DFT results

monoclinic Cs<sub>2</sub>KTlCl<sub>4</sub> (No. 10) / r2SCAN+rVV10 / Tl 6p PDOS per atom integrated over occupied states 0.8 / Cl 3p PDOS per atom integrated over occupied states 5.7 / occupied Cl 3p band centre relative to the VBM -1.40 eV
tetragonal Sc<sub>5</sub>CSe<sub>4</sub> (No. 139) / r2SCAN meta-GGA / Sc 3d partial density of states at the Fermi level per eV per Sc atom 0.68 / C 2p partial density of states at the Fermi level per eV per C atom 0.058 / Se 4p partial density of states at the Fermi level per eV per Se atom 0.052
monoclinic CsRbGeOSeS (No. 12) / r2SCAN+rVV10 / E above hull 21 meV atom⁻¹ / atomisation energy per atom 3.78 eV/atom / density 3.76 g/cm^3
LaPdZn2Al (Imm2) / r2SCAN meta-GGA / interband contribution to ε<sub>2</sub> at 3 eV 6.8 / interband contribution to ε<sub>2</sub> at 5 eV 6.2
FePt2Cd (P4/mmm) / r2SCAN meta-GGA / volume per atom 15.5 A^3/atom
monoclinic Bi(AsF<sub>6</sub>)F<sub>2</sub> (No. 11) / r2SCAN+rVV10 / E above hull 0.0 meV atom⁻¹ / atomisation energy per atom 3.71 eV/atom / density 5.33 g/cm^3 / DFT+SOC formation energy -2.384 eV/atom
orthorhombic CrOF (No. 59) / r2SCAN+U+rVV10 / enthalpy of formation -2.64 eV/atom
triclinic C<sub>15</sub>H<sub>17</sub>ClN<sub>2</sub>O (No. 2) / r2SCAN+rVV10 / volume per atom 9.0 A^3/atom
tetragonal LiAg<sub>2</sub>VO<sub>4</sub> (No. 82) / r2SCAN meta-GGA / magnitude of C<sub>Q</sub>(V) 0.185 MHz / highest nuclear quadrupole resonance frequency of vanadium 0.040 MHz / V<sub>zz</sub>(O) -2.03 ×10²¹ V/m² / (V<sub>xx</sub> − V<sub>yy</sub>)/V<sub>zz</sub> at the O site 0.82 / magnitude of C<sub>Q</sub>(O) 1.26 MHz / highest nuclear quadrupole resonance frequency of oxygen 0.342 MHz
triclinic Ca<sub>2</sub>ZrTiGe<sub>2</sub>O<sub>10</sub> (No. 2) / r2SCAN meta-GGA / elastic tensor component C<sub>24</sub> 18.5 GPa / elastic tensor component C<sub>25</sub> 11.1 GPa / elastic tensor component C<sub>26</sub> -16.6 GPa / elastic tensor component C<sub>34</sub> -16.6 GPa / elastic tensor component C<sub>35</sub> 5.7 GPa / elastic tensor component C<sub>36</sub> -4.2 GPa
tetragonal Ca<sub>3</sub>BiTe<sub>4</sub> (No. 139) / r2SCAN+rVV10 / lightness (L*) 46 / CIELAB a* 19 / yellowness (b*) -17 / C*<sub>ab</sub> 25
tetragonal Ba<sub>2</sub>CuAg<sub>3</sub>Sb<sub>4</sub> (No. 115) / r2SCAN+rVV10 / average Bader charge of Ba 1.31 e / average Bader charge of Cu 0.00 e / average Bader charge of Ag -0.27 e / average Bader charge of Sb -0.45 e
orthorhombic USCl<sub>3</sub> (No. 74) / r2SCAN+rVV10 shifted to the HSE06 gap / long-wavelength refractive index 2.15 / ε<sub>∞</sub> 4.64 / n(589 nm) 2.34 / birefringence Δn at long wavelengths 0.351 / birefringence at 589 nm 0.501 / direct optical absorption onset E<sub>onset</sub> at 1 μm⁻¹ 2.43 eV
orthorhombic PrNiC<sub>2</sub> (No. 38) / r2SCAN meta-GGA / spectral reflectance R(λ) at 450 nm 37 % / spectral reflectance R(λ) at 550 nm 36 % / spectral reflectance R(λ) at 633 nm 39 % / spectral reflectance R(λ) at 650 nm 40 %
tetragonal MgTi<sub>4</sub>Pt<sub>5</sub> (No. 123) / r2SCAN meta-GGA / shear modulus 92.6 GPa / modulus of elasticity 239 GPa / negative ratio of transverse to axial strain 0.29 / density 12.8 g/cm^3 / bulk modulus of elasticity 190 GPa / elastic anisotropy (universal index) 0.61
triclinic Pb<sub>2</sub>B<sub>2</sub>O<sub>5</sub> (No. 1) / r2SCAN meta-GGA / hole mass 21° off [1−10] 3.2 m0 / hole eff. mass (17° from c) 4.7 m0 / hole mass 25° off [11−1] 14 m0